First-principles data

According to HSEsol, a sheet of GeSe (remark: doubtful) has an electron affinity of 3.16 eV. According to r2SCAN meta-GGA, a 2D sheet of GeSb2SeTe3 (biaxially strained in plane by +2.4%) (remark: doubtful) has an electron affinity of 5.12 eV. At the GGA-PBE level, a sheet of GeS (+3% biaxial strain in its plane) shows an electron affinity of 3.27 eV. According to PBEsol+D3(BJ), a 2D sheet of GaS (gallium sulfide) (biaxially strained in plane by +4.8%) has an electron affinity of 4.27 eV. At the HSE06@PBE level, a 2D sheet of ordered PtSe0.25S1.75 (biaxially strained in plane by +1%) (remark: doubtful) shows an electron affinity of 4.47 eV. According to revPBE+D3(BJ), a 2D sheet of AuCl (gold chloride) has an electron affinity of 3.63 eV. According to GGA-PBEsol, a sheet of Hf2ZrS2Se4 has an electron affinity of 5.11 eV. According to GGA-PBE, a sheet of WMoS2Se2 (+3.2% biaxial strain in its plane) (remark: doubtful) has an electron affinity of 4.19 eV.